DFT (LDA) run on Sc4BiSe3 [Fmmm] finished: density of states within about 0.4 eV of the Fermi level = 0.618 states/eV per atom
TM run on Mo4Cr3WMn4Ga4 [P-43m] (remark: doubtful) finished: density of states within about 0.4 eV of the Fermi level = 0.669 states/eV per atom, spin polarisation near the Fermi level = -61.79 %, largest spin moment on one atom = 1.459 μB
DFT-r2SCAN run on BaGd2Se3 [C2/m], -0.8% biaxial strain in the (100) plane finished: density of states within about 0.4 eV of the Fermi level = 0.534 states/eV per atom, largest spin moment on one atom = 7.126 μB, energy relative to the unstrained cell = 1.103 meV/atom, mean in-plane stress, positive in tension = -0.803 GPa
DFT-r2SCAN run on Nb3Mn5Co3Zn [P3m1] (remark: doubtful) finished: density of states within about 0.4 eV of the Fermi level = 0.978 states/eV per atom, spin polarisation near the Fermi level = -13.41 %, largest spin moment on one atom = 2.423 μB
DFT-PBEsol run on Fe10MnCo [P-1] finished: density of states within about 0.4 eV of the Fermi level = 0.998 states/eV per atom, spin polarisation near the Fermi level = 30.43 %, largest spin moment on one atom = 2.276 μB
DFT-r2SCAN run on Nb2SSeTe2 [P3m1], +0.5% biaxial strain in the (0001) plane finished: density of states within about 0.4 eV of the Fermi level = 0.728 states/eV per atom
rev-vdW-DF2 run on NiSb4Te7 [P-3m1], at 8 GPa (remark: doubtful: the average over energy may be far from the value at the Fermi level itself, and can even change the other way) finished: density of states within about 0.4 eV of the Fermi level = 0.458 states/eV per atom
rev-vdW-DF2 run on Hf3Ti2Se9Te [P3m1] (remark: doubtful: the average over energy may be far from the value at the Fermi level itself, and can even change the other way) finished: density of states within about 0.4 eV of the Fermi level = 0.270 states/eV per atom
DFT (LDA) run on ZrNbSnS6 [P-31c] finished: density of states within about 0.4 eV of the Fermi level = 0.258 states/eV per atom
PBEsol+SOC run on CoAl2SO8 [Cmmm] finished: density of states within about 0.4 eV of the Fermi level = 0.245 states/eV per atom, largest spin moment on one atom = 0.651 μB, largest orbital moment on one atom, in size = 0.004 μB
DFT (LDA) run on Ir2HgGa [Fm-3m] (remark: doubtful) finished: density of states within about 0.4 eV of the Fermi level = 0.438 states/eV per atom
HISS run on Ti4CoCu8Al3 [P4/mmm], +0.8% biaxial strain in the (001) plane (remark: doubtful: the cells may be in different spin or electronic states, so their differences needn't come from the stated change) finished: density of states within about 0.4 eV of the Fermi level = 0.356 states/eV per atom, spin polarisation near the Fermi level = 8.45 %, largest spin moment on one atom = 2.362 μB
optB86b-vdW run on TiFeCoSi [P4_222] finished: density of states within about 0.4 eV of the Fermi level = 0.716 states/eV per atom, spin polarisation near the Fermi level = 23.74 %, largest spin moment on one atom = 0.526 μB
DFT-PBEsol run on Cr5Ge3 [I4/mcm] finished: density of states within about 0.4 eV of the Fermi level = 1.086 states/eV per atom
SOGGA run on La2IrO5 [I4/m], at 5 GPa finished: density of states within about 0.4 eV of the Fermi level = 0.568 states/eV per atom
AM05 run on Ti6C5Se [C2/m] finished: density of states within about 0.4 eV of the Fermi level = 0.319 states/eV per atom
DFT-r2SCAN run on Ag3AlB8 [P6/mmm] finished: density of states within about 0.4 eV of the Fermi level = 0.215 states/eV per atom
SCAN+rVV10 run on Rh2AgGe [P4/mmm], P4/mmm order with 33% unlike pairs finished: density of states within about 0.4 eV of the Fermi level = 0.460 states/eV per atom
BEEF-vdW run on Ta3W2Nb [Cmmm] finished: density of states within about 0.4 eV of the Fermi level = 0.964 states/eV per atom
r2SCAN+D3(BJ) run on LuPd3Au [P1] finished: density of states within about 0.4 eV of the Fermi level = 0.481 states/eV per atom
r2SCAN+SOC run on Ga2Sn4BiAs [Aem2], +3.6% biaxial strain in the (001) plane, other dimensions held finished: density of states within about 0.4 eV of the Fermi level = 0.149 states/eV per atom
DFT-PBEsol run on Mg3Y3RhCuZn [P-62c] finished: density of states within about 0.4 eV of the Fermi level = 0.718 states/eV per atom, energy relative to the P-6 order = 16.55 meV/atom
BEEF-vdW run on TiW2 [P6_3/mmc] finished: density of states within about 0.4 eV of the Fermi level = 0.612 states/eV per atom
DFT-HSE06 run on Ti2TaMoC3 [P-1], +0.5% biaxial strain in the (010) plane finished: density of states within about 0.4 eV of the Fermi level = 0.326 states/eV per atom, energy relative to the unstrained cell = 0.800 meV/atom, mean in-plane stress, positive in tension = 2.285 GPa
r2SCAN-L run on PdPtSe4 [Pca2_1] finished: density of states within about 0.4 eV of the Fermi level = 0.648 states/eV per atom
DFT-PBEsol run on NbWCu2Al4 [C2] finished: density of states within about 0.4 eV of the Fermi level = 0.595 states/eV per atom
DFT-r2SCAN run on Ti6NbAl5 [Cmmm] finished: density of states within about 0.4 eV of the Fermi level = 0.778 states/eV per atom
DFT-PBEsol run on SrPd6Bi [Cmmm] finished: density of states within about 0.4 eV of the Fermi level = 0.486 states/eV per atom
r2SCAN+D3(BJ) run on TiVSn2S8 [P2/m], +2% biaxial strain in the (001) plane, other dimensions held finished: density of states within about 0.4 eV of the Fermi level = 0.283 states/eV per atom, spin polarisation near the Fermi level = 57.77 %, largest spin moment on one atom = 1.151 μB, energy relative to the unstrained cell = 4.613 meV/atom, mean in-plane stress, positive in tension = 1.808 GPa
DFT-PBEsol run on Hf7Ni6 [R-3m] finished: density of states within about 0.4 eV of the Fermi level = 0.972 states/eV per atom
r2SCAN+D3(BJ) run on ZrSeTe [P2/m] finished: density of states within about 0.4 eV of the Fermi level = 0.167 states/eV per atom, energy relative to the C2/m order = 7.502 meV/atom
DFT-r2SCAN run on ReNiSn [P-43m], at 15 GPa finished: density of states within about 0.4 eV of the Fermi level = 0.769 states/eV per atom, spin polarisation near the Fermi level = 12.20 %, largest spin moment on one atom = 0.610 μB